triclinic C16H16N6O12 [No. 2] | r2SCAN+rVV10 | atomic volume 9.7 Å3/atom
monoclinic Na2TiTe3O12 [No. 12] | r2SCAN meta-GGA | 3d-projected electron count per Ti site in the occupied bands 1.9 | titanium 3d band centre (filled states only, valence band top at zero) -3.24 eV | 5s-projected electron count per Te site in the occupied bands 0.7 | tellurium 5s band centre (filled states only, valence band top at zero) -9.88 eV | 5p-projected electron count per Te site in the occupied bands 1.2 | tellurium 5p band centre (filled states only, valence band top at zero) -5.77 eV
orthorhombic Ag2O(SeO4) [No. 58] | r2SCAN meta-GGA | net magnetization 0.00 Bohr magnetons per atom
WNi2Ir2 [C2/m] | r2SCAN meta-GGA | formation energy per atom -0.13 eV/atom
monoclinic thallium lanthanum thulium sulfide (Tl3La2TmS6) [No. 12] | r2SCAN+rVV10 shifted to the HSE06 gap | refractive index n along [100] at λ = 589 nm 2.71 | n (E ∥ b, λ = 589 nm) 2.71 | index of refraction at 589 nm for light polarized perpendicular to the ab-plane 2.76
FrHgAs [P63/mmc] | r2SCAN+rVV10 | Vzz at the Fr nucleus -24.4 ×10²¹ V/m² | Fr quadrupolar asymmetry parameter ηQ 0.00 | Vzz at the As nucleus -22.2 ×10²¹ V/m² | As quadrupolar asymmetry parameter ηQ 0.00 | magnitude of the As quadrupole coupling constant 167 MHz | position of the highest-frequency peak in the arsenic NQR spectrum 83.5 MHz
tetragonal lanthanum iridium germanide (LaIr2Ge) [No. 141] | r2SCAN meta-GGA | single-crystal elastic constant C11 240 GPa | single-crystal elastic constant C12 97.3 GPa | single-crystal elastic constant C13 127 GPa | single-crystal elastic constant C33 259 GPa | single-crystal elastic constant C44 51.3 GPa | single-crystal elastic constant C66 75.0 GPa
orthorhombic sodium lutetium beryllium selenide (NaLuBeSe3) [No. 63] | r2SCAN meta-GGA | hole effective mass along the a axis 0.23 mₑ | hole effective mass along the b axis 3.8 mₑ | hole effective mass along c 18 mₑ
tetragonal Nb2V2GeSi [No. 99] | r2SCAN meta-GGA | 4p-projected electron count per Ge site in the occupied bands 3.0 | occupied Ge 4p band center relative to the Fermi level -3.82 eV | 3p-projected electron count per Si site in the occupied bands 2.9 | occupied Si 3p band center relative to the Fermi level -3.77 eV
rhombohedral copper tin sulfide (Cu3Sn3S8) [No. 166] | r2SCAN meta-GGA | Vzz at the Sn nucleus 4.85 ×10²¹ V/m² | Sn quadrupolar asymmetry parameter ηQ 0.25
monoclinic LaMoO4Br [No. 7] | r2SCAN meta-GGA | electron band mass 4.10 mₑ
Hf5Bi [Cmmm] | r2SCAN meta-GGA | bare Drude plasma energy 2.85 eV | unscreened plasma energy (minimum over polarisation directions) 2.52 eV | lowest plasmon energy 17.03 eV | solar absorptance of an opaque sample 44 % | luminous transmittance of a 10 nm thick film 24 % | width of the photon-energy range with hyperbolic dispersion 0.00 eV
tetragonal calcium palladium copper germanide (CaPdCuGe2) [No. 119] | r2SCAN meta-GGA | 4d-projected electron count per Pd site in the occupied bands 9.3 | occupied Pd 4d band center relative to the Fermi level -3.60 eV | 3d-projected electron count per Cu site in the occupied bands 9.7 | occupied Cu 3d band center relative to the Fermi level -3.26 eV | 4s-projected electron count per Ge site in the occupied bands 1.5 | occupied Ge 4s band center relative to the Fermi level -8.91 eV
orthorhombic BaSbO2F [No. 63] | r2SCAN meta-GGA | electron band mass 0.91 mₑ
La4Ni3Sb8 [P-4m2] | r2SCAN+rVV10 | wavelength of the dip in R(λ) 430 nm | minimum reflectance of the dip 37 %
tetragonal Ti-Co-Rh compound Ti5Co4Rh [No. 123] | r2SCAN meta-GGA | atomic volume 13.6 Å3/atom
orthorhombic cesium gold tin sulfide (Cs2Au2SnS4) [No. 70] | r2SCAN+rVV10 | calculated minimum vertical band gap in the presence of SOC 2.26 eV
monoclinic Rh-Ir-Pt compound Rh4Ir5Pt [No. 12] | r2SCAN meta-GGA | G 189 GPa | modulus of elasticity 476 GPa | Poisson ratio 0.26 | calculated density 18.4 g/cm3 | bulk modulus (K) 328 GPa | A^U 0.20
Zn2TeSe [P3m1] | r2SCAN+rVV10 | G 26.3 GPa | modulus of elasticity 68.5 GPa | Poisson ratio 0.30 | calculated density 5.54 g/cm3 | bulk modulus (K) 58.2 GPa | A^U 0.26
orthorhombic NH4HCO3 [No. 56] | r2SCAN+rVV10 | bandgap pressure coefficient αP 218 meV/GPa | calculated slope of Eg versus the natural logarithm of volume -4.79 eV | calculated volume deformation potential of the minimum direct band gap -4.84 eV | bulk modulus (K) 21.9 GPa
monoclinic Ca-Ru-Sn compound Ca2RuSn2 [No. 12] | r2SCAN meta-GGA | Fermi-level density of states g(EF) in the presence of SOC 0.66 per eV per atom
monoclinic Y4SnTe2Se [No. 10] | r2SCAN+rVV10 | average interband ε₂ between 800 and 2500 nm 8.8
monoclinic strontium nickel rhenium oxide (SrNiReO6) [No. 5] | r2SCAN+U shifted to the HSE06 gap | optical absorption edge at 1 μm⁻¹ (direct transitions only) 2.80 eV | calculated offset of the absorption onset above the band gap 0.18 eV | optical absorption edge at 10 μm⁻¹ (direct transitions only) 3.38 eV | direct absorption coefficient at 589 nm 0.00 per μm | maximum theoretical PV efficiency for a 0.5-micrometer-thick absorber (direct absorption only) 5.1 %
cubic magnesium nickel phosphide (Mg2Ni21P6) [No. 225] | r2SCAN meta-GGA | closest Ni–P contact distance 2.14 angstrom | distance between nearest nickel atoms 2.35 angstrom | closest Mg–Ni contact distance 2.55 angstrom
Y4PtAuSe2 [P2/m] | r2SCAN+rVV10 | optical dielectric constant (real part, 633 nm) 0.28 | absorptive part ε2 of the complex permittivity for 633 nm light 6.5
MgCr4S8 [F-43m] | r2SCAN meta-GGA | closest Cr–S contact distance 2.36 angstrom | closest Mg–S contact distance 2.38 angstrom
skutterudite Sn3Ir2Te3 | r2SCAN+rVV10 | bandgap pressure coefficient αP 29.8 meV/GPa | calculated slope of Eg versus the natural logarithm of volume -2.91 eV | calculated volume deformation potential of the minimum direct band gap -2.91 eV | bulk modulus (K) 97.6 GPa
cubic francium potassium indium chloride (Fr2KInCl6) [No. 225] | r2SCAN+rVV10 | average QTAIM charge of Fr 0.90 e | average QTAIM charge of K 0.84 e | average QTAIM charge of In 1.77 e | average QTAIM charge of Cl -0.73 e
triclinic V2ICl5 [No. 1] | r2SCAN+U+rVV10 | 3d-projected electron count per V site in the occupied bands 3.5 | vanadium 3d band centre (filled states only, valence band top at zero) -1.98 eV | 5p-projected electron count per I site in the occupied bands 5.2 | iodine 5p band centre (filled states only, valence band top at zero) -1.19 eV | 3p-projected electron count per Cl site in the occupied bands 5.4 | chlorine 3p band centre (filled states only, valence band top at zero) -2.83 eV
orthorhombic cesium yttrium cobalt selenide (CsYCoSe3) [No. 63] | r2SCAN+rVV10 | hole effective mass along c 0.61 mₑ | hole effective mass along the a axis 0.83 mₑ | hole effective mass along the b axis 42 mₑ
monoclinic bismuth telluride (Bi2Te3) [No. 12] | r2SCAN+rVV10 | mean Bader basin volume V_Bader of Bi 28.5 Å³ | mean Bader basin volume V_Bader of Te 38.8 Å³
tetragonal cadmium nickel fluoride (Cd2NiF6) [No. 136] | r2SCAN+U shifted to the HSE06 gap | optical absorption edge at 1 μm⁻¹ (direct transitions only) 5.97 eV | calculated offset of the absorption onset above the band gap 1.43 eV | optical absorption edge at 10 μm⁻¹ (direct transitions only) 6.58 eV | direct absorption coefficient at 589 nm 0.00 per μm | maximum theoretical PV efficiency for a 0.5-micrometer-thick absorber (direct absorption only) 0.0 %